Simulation summary

formula, space group, method, remark, total magnetic moment per atom [Bohr magnetons per atom]
Lu₂Cu₂Sn, P4/mbm, r2SCAN, -, 0.00
Ga7WSi8O28, P1, r2SCAN, the magnetic order is undecided, 0.07
Cr₃Rh₇, C2/m, r2SCAN, -, 0.00
ordered AgIn₀.₅Ga₀.₅Se₂, I-4, HSE06+D3, -, 0.00
SrPd₂Zn₄, P4₂/mnm, r2SCAN, -, 0.00
Ni₃Ir₂, I4/mmm, r2SCAN, -, 0.27
W2OsB2, Pnnm, r2SCAN, -, 0.00
Cu₂MgO₄, I4₁/a, r2SCAN, -, 0.00
perovskite PbRuO₃, Pnma, r2SCAN, -, 0.40
TiAuAl, P6₃/mmc, r2SCAN, -, 0.00
TiPd₂Cu, I4/mmm, r2SCAN, -, 0.00
Rb3PS4, Pnma, r2SCAN+rVV10, -, 0.00
Sr3Zn2Sb4, C2/m, r2SCAN, -, 0.00
Fe₅Ir₃, Cmmm, r2SCAN, -, 2.31
Y₂IrGe₂, C2/m, HSE06, -, 0.00
Sr2Pt2Sn, Fdd2, r2SCAN, -, 0.00